First-principles data

| Crystal | Method | Remark | Interlayer normal stiffness [GPa/nm] |
|---|---|---|---|
| bilayer CdC4N2H4Cl2 | r²SCAN+rVV10 | this method failed a lab check: normal stiffness | 60.2 |